Crystal, Space group, System, Functional, Remark, Result
Ni2Mn, -, "film, in (001) orientation,, ≈11-Å-thick layer, film plane {100} in the underlying cubic frame", PBEsol+DMFT, -, computed band gap 0.00 eV
Sn2HfF8, -, sheet, vdW-DF-C09, -, electron affinity 1.72 eV
Co2Sb2TeS, P21, -, revTPSS, "doubtful: the average over energy may be far from the value at the Fermi level itself, and can even change the other way", density of states within about 0.4 eV of the Fermi level 0.315 states/eV per atom
V5Ru6Si, Cmmm, -, N12, -, density of states within about 0.4 eV of the Fermi level 1.142 states/eV per atom
tetragonal SnLaMg, P4/nmm, "neutral interstitial carbon atom, 24-atom host supercell, chemical potentials taken from the elemental phases", DFT-PBEsol, -, formation energy 1.32 eV
hexagonal Zr4C3P, P63/mmc, "tantalum-for-zirconium substitution (6-fold site), on 1 of 24 sublattice sites", HSEsol, -, density of states within about 0.4 eV of the Fermi level 0.166 states/eV per atom
monoclinic In4CuAg2, C2/m, -, MACE-MPA-0 (machine-learned potential), -, shear modulus (Hill average) 13.78 GPa; Young's modulus (Hill average) 37.91 GPa; Poisson's ratio (Hill average) 0.376; longitudinal speed of sound in a polycrystal 2.949 km/s; transverse speed of sound in a polycrystal 1.317 km/s; elastic Debye temperature 157.7 K
orthorhombic SnAg2RaSe4, I222, -, DFT-HSE06, -, volume 30.0 Å³ per atom
Sr3Ga4, Immm, "(010) surface, 11.8 Å film", DFT-PBEsol, -, density of states within about 0.2 eV of the Fermi level 0.762 states/eV per atom
CdInSbS, R3m, "(11-20) surface, 11.0 Å film", DFT (LDA), -, computed smallest direct gap 0.736 eV
orthorhombic HgGeSe, Pmn21, -, PET-OMat-S (machine-learned potential), doubtful: it relaxed to a cell whose proportions differ from the given one's by over 8%, lowest optical phonon at the zone centre (negative if imaginary) 17.41 cm⁻¹
monoclinic TiHf2N3, P21/m, -, HSEsol, -, density of states within about 0.4 eV of the Fermi level 0.296 states/eV per atom
SrMgAl4, P6/mmm, "(10-10) surface, 8.0 Å film", DFT-HSE06, -, computed band gap 0.00 eV
orthorhombic Ga4Al4Ti4Cd3Li, Fmm2, -, HISS, -, computed band gap 0.00 eV
tetragonal Cu4Ni4Rh, I4/mmm, "(100) surface, film thickness 7.6 Å", DFT-r2SCAN, -, density of states within about 0.2 eV of the Fermi level 0.712 states/eV per atom; spin polarisation near the Fermi level -60.87 %; largest spin moment on one atom 0.934 μB
hexagonal Nb5ZrN6, P-6m2, "carbon-for-nitrogen substitution (site 1 of 3), on 1 of 24 sublattice sites", DFT-r2SCAN, -, substitution energy 1.57 eV